Computed values

Compound, Symmetry, System, Functional, Remark, Result
PtIn2, Fm-3m, "neutral Pt vacancy, 24-atom cell", DFT-r2SCAN, -, density of electronic states g(E) within roughly 0.4 eV on either side of the Fermi level 0.419 states/eV per atom
BePbAs2, R3m, -, DFT-PBEsol, -, density of electronic states g(E) within roughly 0.4 eV on either side of the Fermi level 0.153 states/eV per atom
HfTiNbVO8, Cm, -, DFT-PBE, -, density of electronic states g(E) within roughly 0.4 eV on either side of the Fermi level 0.299 states/eV per atom; spin polarization near E_F 85.24 %; maximum spin magnetic moment on a single atom 1.725 μ_B; mixing energy relative to HfTiV2O8 and HfTiNb2O8 in the Cm structure -27.61 meV atom⁻¹
GeSi4C, P3m1, "As substituting for Ge, 1 in 4", optB88-vdW, -, density of electronic states g(E) within roughly 0.4 eV on either side of the Fermi level 0.121 states/eV per atom
ordered SnAs0.75P0.25, "Pm-3m, cubic", "neutral As_Sn defect (next to 6 As), cell size N_atoms = 32", DFT-PBE, -, density of electronic states g(E) within roughly 0.4 eV on either side of the Fermi level 0.368 states/eV per atom
AgGeSc, "P-62m, hexagonal", "As_Ge defect (next to 3 Ag and 6 Sc), 1 out of 9", DFT-PBE, -, density of electronic states g(E) within roughly 0.4 eV on either side of the Fermi level 0.283 states/eV per atom
HfZr2Ti3N6, P3m1, "O substituting for N (site 2 of 6), 4.17% O", DFT-PBE, -, density of electronic states g(E) within roughly 0.4 eV on either side of the Fermi level 0.380 states/eV per atom
ordered Hf0.5Zr0.5C, "R-3m, rhombohedral", -, DFT-r2SCAN, doubtful, density of electronic states g(E) within roughly 0.4 eV on either side of the Fermi level 0.123 states/eV per atom
InLu2Pd2, "P4/mbm, tetragonal", "Cu_Pd defect, with 12.5% copper", DFT-PBEsol, -, density of electronic states g(E) within roughly 0.4 eV on either side of the Fermi level 0.582 states/eV per atom
N3NbTa2, "P3, trigonal", -, revPBE, -, density of electronic states g(E) within roughly 0.4 eV on either side of the Fermi level 0.114 states/eV per atom
4Ha-niobium diselenide, -, -, PBE+D3(BJ), doubtful, density of electronic states g(E) within roughly 0.4 eV on either side of the Fermi level 0.705 states/eV per atom
CN5Ta4W2, "Pm, monoclinic", -, WC, -, density of electronic states g(E) within roughly 0.4 eV on either side of the Fermi level 0.327 states/eV per atom
PtSeTe, "P3m1, trigonal", "Sb_Pt defect, 1 out of 9", DFT (LDA), -, density of electronic states g(E) within roughly 0.4 eV on either side of the Fermi level 0.361 states/eV per atom
AuNa2Sn, "F-43m, cubic", -, WC, -, density of electronic states g(E) within roughly 0.4 eV on either side of the Fermi level 0.332 states/eV per atom
fluorite-type cobalt disilicide, -, "Ru_Co defect, 1 out of 8", DFT-PBE, -, density of electronic states g(E) within roughly 0.4 eV on either side of the Fermi level 0.383 states/eV per atom
H2MoTi2W, "Cm, monoclinic", "neutral W_Mo defect, cell size N_atoms = 24", DFT-PBEsol, -, density of electronic states g(E) within roughly 0.4 eV on either side of the Fermi level 0.611 states/eV per atom